Simulation summary

Task: estimate the PBEsol result for rhombohedral ZrHfO₄ [R3̄m, No. 166].
Answer: heat of formation -3.55 eV atom⁻¹

Q: What does r2SCAN give for TbPtP [F-43m]?
A: The heat of formation is -1.20 eV atom⁻¹.